| Formula | System | Functional | Result |
|---|---|---|---|
| double perovskite La2CoPtO6 | neutral missing O atom (site 2 of 3), 40-atom simulation cell | r2SCANh | computed widest gap in the density of states around EF 2.494 eV; computed energy gap between occupied and unoccupied states 2.494 eV; total magnetic moment per cell 12 μB; maximum local spin moment 2.620 μB |
| spinel nickel germanate | Zn-for-Ge substitution, 1 of 4 replaced | BEEF-vdW | computed widest gap in the density of states around EF 0.261 eV; computed energy gap between occupied and unoccupied states 0.000 eV |